{"formula": "a-Si3N4 with 4.3 NH2 sites and 4.3 NH sites per nm² of surface", "case": "surface Si atom (bonded to 4 N, and to N of the adsorbate; 1.6 Å below the adsorbate-free surface's top heavy atom) beside the adsorbed product of the step N-H* + Hf(NMe2)4 → N-Hf(NMe2)3* + HNMe2, surface concentration Γ = 0.86 nm⁻²", "xc": "r2SCAN+rVV10", "remark": "one small patch, and a learned potential made the glass; the surface is metastable, as it has a lower form; the product may have lower forms", "shortest Si–N bond [Å]": 1.76, "length of the longest silicon–nitrogen bond [Å]": 1.93, "d(Si–N_ads) [Å]": 2.00}